KFeTe2 (space group I-42d, no. 122) by r2SCAN+rVV10 → ρ_calc 4.26 g cm⁻³, energy above the lowest-energy combination of other phases 84 meV atom⁻¹, cohesive energy Ec 3.23 eV/atom
BBi (space group P-3m1, no. 164) by r2SCAN+rVV10 → ρ_calc 8.31 g cm⁻³, energy above the lowest-energy combination of other phases 70 meV atom⁻¹, cohesive energy Ec 4.35 eV/atom, DOS at EF 0.07 per eV per atom
Ba2Y2S5 (space group C2/m, no. 12) by r2SCAN → ρ_calc 4.01 g cm⁻³, cohesive energy Ec 5.39 eV/atom
InTiIrO5 (space group Cc, no. 9) by r2SCAN+U → ρ_calc 7.77 g cm⁻³, energy above the lowest-energy combination of other phases 139 meV atom⁻¹
ZnInHfN3 (space group Cc, no. 9) by r2SCAN → ρ_calc 7.85 g cm⁻³, energy above the lowest-energy combination of other phases 65 meV atom⁻¹, cohesive energy Ec 4.85 eV/atom
LiMnTe2 (space group Pnnm, no. 58) by r2SCAN → ρ_calc 5.44 g cm⁻³, energy above the lowest-energy combination of other phases 26 meV atom⁻¹, cohesive energy Ec 3.06 eV/atom, DOS at EF 0.18 per eV per atom
MgCdZnO3 (space group P61, no. 169) by r2SCAN → ρ_calc 5.45 g cm⁻³, energy above the lowest-energy combination of other phases 73 meV atom⁻¹, cohesive energy Ec 4.01 eV/atom
Tb6OsO12 (space group R-3, no. 148) by r2SCAN → ρ_calc 8.54 g cm⁻³, energy above the lowest-energy combination of other phases -21 meV atom⁻¹
Ni2InAlO5 (space group C2/m, no. 12) by r2SCAN+U → ρ_calc 5.89 g cm⁻³, energy above the lowest-energy combination of other phases 49 meV atom⁻¹
BaSbF5 (space group Pbcm) by r2SCAN+rVV10 → ρ_calc 4.95 g cm⁻³, energy above the lowest-energy combination of other phases -67 meV atom⁻¹, cohesive energy Ec 4.66 eV/atom
Ti2NbAl2 (space group C2/m) by r2SCAN → ρ_calc 4.89 g cm⁻³, energy above the lowest-energy combination of other phases 37 meV atom⁻¹, cohesive energy Ec 4.96 eV/atom, DOS at EF 0.52 per eV per atom
Na3BaCrW2ReO12 (space group P2/c, no. 13) by r2SCAN+U → ρ_calc 7.15 g cm⁻³
BaHf5Sn3 (space group I4/mmm) by r2SCAN → ρ_calc 9.49 g cm⁻³, energy above the lowest-energy combination of other phases 147 meV atom⁻¹, cohesive energy Ec 5.15 eV/atom, DOS at EF 0.85 per eV per atom
Zn2Ru2O5 (space group P-1, no. 2) by r2SCAN → ρ_calc 6.82 g cm⁻³, cohesive energy Ec 4.39 eV/atom
LuBiSnO6 (space group Pna21, no. 33) by r2SCAN+rVV10 → ρ_calc 8.74 g cm⁻³, cohesive energy Ec 5.21 eV/atom
Fe6NiRh4Ga (space group P4/mmm, no. 123) by r2SCAN → ρ_calc 9.46 g cm⁻³, energy above the lowest-energy combination of other phases 23 meV atom⁻¹, cohesive energy Ec 5.05 eV/atom, DOS at EF 0.41 per eV per atom